First-principles data

Calculations on Li2CaSiO4 in P3121 (+1.2% uniaxial strain along [0001]) with PBEsol (remark: doubtful) yield a directionally averaged hole effective mass (harmonic mean) of 4.496 m_0.